r2SCAN meta-GGA gives P at the Cu(111)/N-terminated wurtzite AlN(000-1) coincidence interface (substituting on the most open Cu site, one solute atom per 0.72 nm², matched at 13:9 surface cells, rotated by 13.9°, AlN strained by -2.2% and -2.2%) (remark: not checked against measurements; an idealized interface, with no sites tried inside the AlN; the cell's two interfaces act on each other across the thin layer) a segregation energy from a substitutional site in bulk Cu (negative if bound) of -0.41 eV.

r2SCAN meta-GGA predicts that Cr impurity at the Σ5 (310)[001] symmetric tilt grain boundary in face-centered cubic Cu (substituting for Cu 2.1 Å from the boundary plane, one solute atom per 0.81 nm²) (remark: this method missed its lab check) has a segregation energy from a substitutional site in bulk Cu (negative if bound) of -0.06 eV.

r2SCAN+rVV10 gives Zr at the coherent Cu(111)–2 ML h-BN interface (substituting on the most open Cu site, one solute atom per 0.66 nm², matched at 1:1 surface cells, rotated by 0°, BN strained by 0.7% and 0.7%) (remark: not checked against measurements; an idealized interface, with no sites tried inside the BN) a segregation energy from a substitutional site in bulk Cu (negative if bound) of -0.59 eV.

r2SCAN meta-GGA gives Br dopant at the coincident-lattice interphase boundary between Cu(111) and body-centred cubic Ta(110) (one solute atom per 0.78 nm², matched at 14:10 surface cells, rotated by 10.2°, Ta strained by 3.1% and -2.7%) (remark: not checked against measurements; an idealized interface, with no sites tried inside the Ta) a segregation energy from a substitutional site in bulk Cu (negative if bound) (most stable site) of -0.79 eV.

r2SCAN meta-GGA gives Pd segregated to the coincidence interface between Cu(111) and Ti(0001) (one solute atom per 0.66 nm², matched at 4:3 surface cells, rotated by 30°, Ti strained by -0.6% and -0.6%) (remark: not checked against measurements; an idealized interface, with no sites tried inside the Ti) a segregation energy from a substitutional site in bulk Cu (negative if bound) (most stable site) of -0.37 eV.

r2SCAN meta-GGA gives Hf at the Cu/TiN coincidence phase boundary with (111) planes facing each other and Ti-terminated TiN (one solute atom per 0.66 nm², matched at 4:3 surface cells, rotated by 30°, TiN strained by -2.4% and -2.4%) (remark: not checked against measurements; an idealized interface, with no sites tried inside the TiN) a segregation energy from a substitutional site in bulk Cu (negative if bound) (most stable site) of -0.05 eV.